Calculated properties

amorphous InGaZnO4 (cooled at 270 K/ps), O atom (neighbours Ga at 1.93 Å (which has 5 O), Zn at 2.04 Å (4 O), In at 2.19 Å (6 O), In at 2.22 Å (6 O)), defect-free, quenched sample 4, 1 eV broadening, energy scale calibrated to ZnO's measured peak; r2SCAN with half a core hole (remark: not checked against measurements; a learned potential made the glass); peak cross-section of the O K-edge absorption (1st of 2 peaks): 1.30 Mb; peak cross-section of the O K-edge absorption (2nd of 2 peaks): 1.09 Mb